Computed values

GGA-PBE predicts that CuKMnS<sub>2</sub> (space group Cccm) has a ρ<sub>calc</sub> of 3.62 g/cc, an E<sub>hull</sub> (compound itself excluded from the hull) of -4 meV atom⁻¹ and a cohesive energy of 3.66 eV/atom.

r²SCAN+rVV10 predicts that AcFSe (space group P4/nmm) has a total magnetic moment per atom of 0.00 μB/atom.

vdW-DF-cx gives LiNbO3-type magnesium metastannate a ρ<sub>calc</sub> of 5.63 g/cc and an E<sub>hull</sub> (compound itself excluded from the hull) of 1 meV atom⁻¹.

GGA-PBE predicts that B2 MnZn has a highest magnetic moment on any atom of 3.32 μB, a magnetisation μ<sub>0M</sub> of 0.00 T, a Fermi-level spin polarization magnitude of 0.0 % and a ferromagnetic stabilization energy relative to the lowest competing magnetic order of -31 meV per magnetic atom. Experimentally, Mn0.50Zn0.50 (alloy, β1, CsCl type, Pm-3m) has an ordered moment of 3.4 μB (for Mn, canted, total Mn moment, neutron diffraction).

GGA-PBE predicts that Ge<sub>2</sub>Ho<sub>3</sub>PbPt<sub>3</sub> (space group P-62m) has a formation energy per atom of -0.91 eV/atom.

the learned potential PET-OMATPES, at its own relaxed structure and not DFT's predicts that LuU4N5 (space group I4/mmm) has a MLIP-relaxed volume of 14.29 Å3/atom, a ML-potential energy of formation for structures optimised with the same potential of -1.649 eV/atom and an energy relative to competing phases from a machine-learning potential at its own optimized geometries of 20 meV atom⁻¹.

HSE06 hybrid DFT predicts that Na2SO3 (space group P-3) has a theoretical smallest direct band-gap energy E<sub>g</sub>,dir of 6.73 eV.

r²SCAN+U predicts that O<sub>9</sub>V<sub>8</sub> (space group P-1) has a ρ<sub>calc</sub> of 5.29 g/cc, an E<sub>hull</sub> (compound itself excluded from the hull) of 8 meV atom⁻¹ and a total density of states (TDOS) at E<sub>F</sub> of 0.38 per eV per atom.

r²SCAN+U fit to orders predicts that La<sub>2</sub>MnO<sub>6</sub>V (space group C2/m) (transition: Néel) has a Curie-Weiss temperature from energy mapping of -7 K.

r2SCAN meta-GGA gives AsAuLi<sub>2</sub> (space group F-43m) a shear modulus of elasticity of 26 GPa and a Young's modulus of elasticity of 68 GPa.

rev-vdW-DF2 predicts that Au<sub>2</sub>Ba<sub>3</sub>Br<sub>2</sub>O<sub>4</sub> (space group I4/mmm) has a formation energy per atom of -1.79 eV/atom.

HSE06 hybrid DFT gives AgRb<sub>2</sub>Se<sub>4</sub>V (space group I-42m) a theoretical smallest direct band-gap energy E<sub>g</sub>,dir of 1.84 eV.

r²SCAN+rVV10 gives Br<sub>3</sub>IZr<sub>2</sub> (space group R3) a V/N of 29.6 Å3/atom.

r2SCAN meta-GGA gives Eu3FeO6 (space group Cmc21) a formation energy per atom of -2.80 eV/atom.

HSE06 hybrid DFT gives Ba<sub>10</sub>Br<sub>4</sub>IN<sub>5</sub> (space group R-3m) a theoretical bandgap of 1.91 eV.

r2SCAN meta-GGA predicts that Cu<sub>2</sub>Ga<sub>13</sub>Li<sub>4</sub> (space group R3m) has a ρ<sub>calc</sub> of 5.05 g/cc, an E<sub>hull</sub> (compound itself excluded from the hull) of 101 meV atom⁻¹, a cohesive energy of 2.82 eV/atom and a total density of states (TDOS) at E<sub>F</sub> of 0.16 per eV per atom.

r²SCAN+rVV10 gives AgCl<sub>5</sub>Ga (space group P-1) a highest magnetic moment on any atom of 0.36 μB, a magnetisation μ<sub>0M</sub> of 0.00 T and a ferromagnetic stabilization energy relative to the lowest competing magnetic order of -11 meV per magnetic atom.

DD-r²SCANH with spin-orbit coupling gives magnesium orthotellurate (space group R-3) a theoretical bandgap of 6.96 eV.

r2SCAN meta-GGA gives Co<sub>4</sub>KS<sub>4</sub> (space group I4/mmm) (remark: the magnetic order is undecided) a highest magnetic moment on any atom of 2.14 μB, a magnetisation μ<sub>0M</sub> of 0.00 T, a Fermi-level spin polarization magnitude of 0.0 % and a ferromagnetic stabilization energy relative to the lowest competing magnetic order of -3 meV per magnetic atom.

isotropic Eliashberg theory in r²SCAN gives AuCNb<sub>2</sub> (space group P6<sub>3</sub>/mmc) a T<sub>c</sub> (iso. Eliashberg, r2SCAN) of 1.2 K.

r2SCAN meta-GGA predicts that Ba<sub>3</sub>HfO<sub>9</sub>Re<sub>2</sub> (space group P4/mmm) has a theoretical smallest direct band-gap energy E<sub>g</sub>,dir of 1.68 eV.

HSE06 hybrid DFT gives bismuth chloride (space group P6<sub>3</sub>/m) a theoretical smallest direct band-gap energy E<sub>g</sub>,dir of 4.26 eV.

r2SCAN meta-GGA predicts that LiSrTeF (space group P4/nmm) has a formation energy per atom of -2.56 eV/atom.

r2SCAN meta-GGA gives CuFe<sub>2</sub>O<sub>4</sub>Tl (space group C2/m) a formation energy per atom of -1.24 eV/atom.

r2SCAN meta-GGA predicts that B<sub>4</sub>ScV (space group Cmmm) has a formation energy per atom of -0.80 eV/atom.

r²SCAN+U predicts that Co<sub>3</sub>O<sub>8</sub>Sr<sub>3</sub> (space group P-3m1) has a magnetisation μ<sub>0M</sub> of 0.43 T.

r2SCAN meta-GGA predicts that AsLa<sub>2</sub>Sb<sub>3</sub>Y<sub>3</sub> (space group P6<sub>3</sub>/mcm) has a V/N of 28.6 Å3/atom.

r²SCAN+U gives CoFeCrO4 (space group Imma) a ρ<sub>calc</sub> of 5.17 g/cc.

r²SCAN+rVV10 predicts that SnIF (space group Pnma) has a V/N of 26.9 Å3/atom.

r2SCAN meta-GGA gives F<sub>5</sub>NaTc (space group C2/c) a highest magnetic moment on any atom of 1.66 μB, a magnetisation μ<sub>0M</sub> of 0.00 T and a ferromagnetic stabilization energy relative to the lowest competing magnetic order of -16 meV per magnetic atom.

r2SCAN meta-GGA predicts that AsCZr<sub>2</sub> (space group P6<sub>3</sub>/mmc) has a total magnetic moment per atom of 0.00 μB/atom.

a test of r²SCAN's magnetic order (no splitting calculated) gives CsK2FeH6 (space group I4/mmm) a HSE06 mean altermagnetic band splitting of 0.000 eV.